formula & system & functional & average DOS within approximately ±0.4 eV of the Fermi level [states/eV per atom] \\
\hline
B2 RuTi & substitutional strontium on the titanium site, 1 in 16 & DFT-r2SCAN & 0.288 \\